Computed values

HfO2 (space group Pca21), Si on Hf's site next to Si on Hf's site, charge -1, spin 1/2, about C1 symmetry, nucleus: O with 3 Hf at 2.07 to 2.12 Å, 2.85 Å from the atom with the most spin; hybrid DFT (HSE06) (remark: this charge is never the stable one; the electron may be partly the host's own); ¹⁷O isotropic hyperfine coupling constant: -46.4 MHz; ¹⁷O anisotropic HFCC A_aniso (A∥ = A_iso + 2A_aniso): -6.97 MHz; quadrupolar coupling constant χ of oxygen-17: 1.73 MHz; quadrupolar asymmetry parameter ηQ: 0.46; spin density integrated over the atom's Voronoi cell: 0.070 electrons; site-projected net spin of s character (PAW sphere): 0.005 electrons
alpha-quartz silica (space group P3221), Cu interstitial adjacent to O-site C, charge +2, spin 1/2, about C1 symmetry, nucleus: O with 2 Si at 1.60 to 1.61 Å, 2.67 Å from the atom with the most spin; PBEsol on HSE06 geometries (remark: may be spin-contaminated); ¹⁷O isotropic hyperfine coupling constant: -21.8 MHz; ¹⁷O anisotropic HFCC A_aniso (A∥ = A_iso + 2A_aniso): -5.41 MHz; quadrupolar coupling constant χ of oxygen-17: -4.51 MHz; spin density integrated over the atom's Voronoi cell: 0.034 electrons